First-principles data

GGA-PBEsol predicts that the band of the Si-O stretch of O bonded to Ru and Si (one mode per cell) at the reacting site after the step O-Ru(C5H5)(CO)2* + H2O → O-Ru(OH)(CO)2* + CpH (earlier: RuCpEt(CO)2 binds at O-H and loses Et as C2H6) on hydroxylated (101) face of α-cristobalite SiO2 with 4.9 OH nm⁻² present as single silanols (1.6 nm² cell) (remark: not checked against measurements; the product may have lower forms) has an IR intensity per cell from the dynamic dipole normal to the surface of 140 km/mol.